Simulation summary

- cryolite-type Na3FeF6: r2SCAN+U magnetic moment 0.00 Bohr magnetons per atom